Computed values

rhombohedral Sb8S3 [R-3m, no. 166] | r2SCAN+rVV10 | calculated energy gap 0.0 eV
tetragonal TaCuAg2Te4 [P-42m, no. 111] | HSEsol | magnetic moment per atom 0.0 μ_B/atom
monoclinic W2InNaO8 [P2/c, no. 13] | DFT-r2SCAN | LTC in the direction of easiest heat flow at 300 K from the phonon Boltzmann equation at the r2SCAN level 5.45 W/mK
monoclinic Mo3VFeMgO14 [P21, no. 4] | HSE06, on the structure from r2SCAN+U, of the electrons alone, at long wavelengths | birefringence magnitude 0.085 | real part of the refractive index 1.876